Simulation summary

YbNi$_{2}$As$_{2}$ (I4/mmm), under biaxial strain of +2% in the (100) plane by DFT-LDA → mean density of states in a window of roughly ±0.2 eV centred on E$_{F}$ 0.535 states/eV per atom
Sc$_{4}$CoAg$_{3}$ (P4/mmm), +3.6% strain applied along the [001] axis by EV93 → mean density of states in a window of roughly ±0.2 eV centred on E$_{F}$ 0.839 states/eV per atom, spin polarization ratio near the Fermi energy 2.77 %, largest atomic spin magnetic moment 0.935 μB
Y$_{3}$PdIn$_{5}$ (P$\bar{6}$2m), +0.75% strain applied along the [1$\bar{1}$00] axis by HSE → mean density of states in a window of roughly ±0.2 eV centred on E$_{F}$ 0.248 states/eV per atom, total energy per atom referenced to zero strain 0.447 meV atom⁻¹, uniaxial stress (tension positive) 0.776 GPa
Sc2InS (R-3m), -3% uniaxial strain along [1-100] by HSE → mean density of states in a window of roughly ±0.2 eV centred on E$_{F}$ 0.406 states/eV per atom, mean magnitude of the group velocity on the Fermi surface 4.557 10⁵ m/s, total energy per atom referenced to zero strain 6.109 meV atom⁻¹, uniaxial stress (tension positive) -3.140 GPa
Zr3AlN (Cmcm) by HSEsol → mean density of states in a window of roughly ±0.2 eV centred on E$_{F}$ 0.382 states/eV per atom
HfZr4In (Cmmm) by rev-vdW-DF2 → mean density of states in a window of roughly ±0.2 eV centred on E$_{F}$ 1.132 states/eV per atom
TiS (P$\bar{6}$m2), under biaxial strain of +2.4% in the (11$\bar{2}$0) plane by GFN1-xTB (tight binding) → mean density of states in a window of roughly ±0.2 eV centred on E$_{F}$ 2.357 states/eV per atom, mean magnitude of the group velocity on the Fermi surface 0.581 10⁵ m/s, half-trace of the in-plane stress tensor (compression negative) 4.124 GPa
ScZrP$_{2}$ (R$\bar{3}$m), +2.4% strain applied along the [0001] axis by LAK → mean density of states in a window of roughly ±0.2 eV centred on E$_{F}$ 0.369 states/eV per atom, mean magnitude of the group velocity on the Fermi surface 6.491 10⁵ m/s
Lu$_{3}$NiAl$_{3}$Ge$_{2}$ (P$\bar{6}$2m) by GGA-PBEsol → mean density of states in a window of roughly ±0.2 eV centred on E$_{F}$ 0.449 states/eV per atom
CoNiPt$_{2}$ (P$\bar{6}$m2) by GGA-PBEsol → mean density of states in a window of roughly ±0.2 eV centred on E$_{F}$ 1.264 states/eV per atom, spin polarization ratio near the Fermi energy -68.97 %, largest atomic spin magnetic moment 1.948 μB
TaRu$_{2}$P$_{2}$ (P$\bar{3}$m1) by optPBE-vdW → mean density of states in a window of roughly ±0.2 eV centred on E$_{F}$ 0.748 states/eV per atom
TiTaNiCu2 (P4/nmm), -1.2% biaxial strain in the (110) plane by BLYP → mean density of states in a window of roughly ±0.2 eV centred on E$_{F}$ 0.653 states/eV per atom, total energy per atom referenced to zero strain 3.793 meV atom⁻¹, half-trace of the in-plane stress tensor (compression negative) -3.634 GPa
Ti$_{4}$InGaC$_{2}$ (R$\bar{3}$m), lattice fixed to that of Hf$_{4}$InGaC$_{2}$ by GGA-PBEsol → mean density of states in a window of roughly ±0.2 eV centred on E$_{F}$ 0.427 states/eV per atom
Co3Ni (R-3m), +1.5% biaxial strain in the (0001) plane by OFR2 → mean density of states in a window of roughly ±0.2 eV centred on E$_{F}$ 1.069 states/eV per atom, mean magnitude of the group velocity on the Fermi surface 3.040 10⁵ m/s, spin polarization ratio near the Fermi energy -72.44 %, largest atomic spin magnetic moment 1.714 μB
Sc$_{2}$Te (P6$_{3}$mc) by r²SCAN → mean density of states in a window of roughly ±0.2 eV centred on E$_{F}$ 1.327 states/eV per atom
TiMoSe$_{4}$ (Cmm2), lattice fixed to that of WMoSe$_{4}$ by HSE → mean density of states in a window of roughly ±0.2 eV centred on E$_{F}$ 0.256 states/eV per atom
GaBPAs (R3m) by GGA-PBEsol → mean density of states in a window of roughly ±0.2 eV centred on E$_{F}$ 0.071 states/eV per atom
Nb$_{2}$C$_{3}$ (Cmcm), lattice fixed to that of Nb$_{2}$B$_{3}$ by r²SCAN → mean density of states in a window of roughly ±0.2 eV centred on E$_{F}$ 0.413 states/eV per atom
CrIr$_{2}$ (C2/m) by GGA-PBEsol → mean density of states in a window of roughly ±0.2 eV centred on E$_{F}$ 0.914 states/eV per atom, Hill-averaged shear modulus G$_{H}$ 201.1 GPa, E$_{Hill}$ 507.7 GPa, Poisson's ratio from the Hill-averaged bulk and shear moduli 0.262, aggregate compressional wave velocity V$_{P}$ 5.823 km s⁻¹, transverse elastic wave velocity in the polycrystal 3.306 km s⁻¹
NiGe$_{2}$ (C2/m), -1.5% strain applied along the [100] axis by GGA-PBEsol → mean density of states in a window of roughly ±0.2 eV centred on E$_{F}$ 0.331 states/eV per atom, total energy per atom referenced to zero strain 1.489 meV atom⁻¹, uniaxial stress (tension positive) -2.047 GPa
ordered Sn$_{0.5}$Ge$_{0.125}$Si$_{0.375}$ (P3m1), pressurized to 3 GPa by LAK → mean density of states in a window of roughly ±0.2 eV centred on E$_{F}$ 0.201 states/eV per atom
MnPt$_{7}$ (I4/mmm), +1.5% strain along [110], no Poisson relaxation by N12 → mean density of states in a window of roughly ±0.2 eV centred on E$_{F}$ 1.172 states/eV per atom, spin polarization ratio near the Fermi energy 20.40 %, largest atomic spin magnetic moment 3.598 μB
beta-WB (Cmcm), +1.6% strain applied along the [010] axis by GGA-PBEsol → mean density of states in a window of roughly ±0.2 eV centred on E$_{F}$ 0.415 states/eV per atom, mean magnitude of the group velocity on the Fermi surface 6.545 10⁵ m/s, total energy per atom referenced to zero strain 2.804 meV atom⁻¹, uniaxial stress (tension positive) 5.135 GPa
Ba$_{2}$IrO$_{4}$ (I4/mmm), under biaxial strain of +1% in the (001) plane by HSE → mean density of states in a window of roughly ±0.2 eV centred on E$_{F}$ 0.411 states/eV per atom, total energy per atom referenced to zero strain 2.967 meV atom⁻¹, half-trace of the in-plane stress tensor (compression negative) 2.937 GPa
BaCa$_{2}$Zn$_{2}$CdIn (R3m) by GGA-PBEsol → mean density of states in a window of roughly ±0.2 eV centred on E$_{F}$ 0.714 states/eV per atom, Hill-averaged shear modulus G$_{H}$ 15.61 GPa, E$_{Hill}$ 40.07 GPa, single-crystal elastic constant C11 67.04 GPa, single-crystal elastic constant C12 28.37 GPa, single-crystal elastic constant C13 19.70 GPa
UCoGa$_{5}$ (P4/mmm) by DFT-LDA → mean density of states in a window of roughly ±0.2 eV centred on E$_{F}$ 0.621 states/eV per atom
W2TiS2Se4 (P3m1), -1.2% uniaxial strain along [11-20] by rev-vdW-DF2 → mean density of states in a window of roughly ±0.2 eV centred on E$_{F}$ 0.279 states/eV per atom, total energy per atom referenced to zero strain 1.576 meV atom⁻¹, uniaxial stress (tension positive) -2.011 GPa
NbCo$_{2}$Ge (Fm$\bar{3}$m) by GGA-PBEsol → mean density of states in a window of roughly ±0.2 eV centred on E$_{F}$ 1.186 states/eV per atom, mean magnitude of the group velocity on the Fermi surface 1.680 10⁵ m/s, spin polarization ratio near the Fermi energy -63.67 %, largest atomic spin magnetic moment 0.771 μB
Ti6CoPt (I4/mmm), +1% biaxial strain in the (001) plane by r2SCAN+SOC (remark: doubtful: the average over energy may be far from the value at the Fermi level itself, and can even change the other way) → mean density of states in a window of roughly ±0.2 eV centred on E$_{F}$ 1.198 states/eV per atom
Cu2Au3Sn (Cmmm), on the lattice of Cu2In3Sn by r2SCAN+SOC → mean density of states in a window of roughly ±0.2 eV centred on E$_{F}$ 0.321 states/eV per atom
Au$_{3}$CuInBi (P3m1), lattice fixed to that of Ni$_{3}$CuInBi by DFT-LDA → mean density of states in a window of roughly ±0.2 eV centred on E$_{F}$ 0.254 states/eV per atom
TaNi6Si (P4/mmm), on the lattice of TaNi6Ga by GGA-PBEsol → mean density of states in a window of roughly ±0.2 eV centred on E$_{F}$ 0.537 states/eV per atom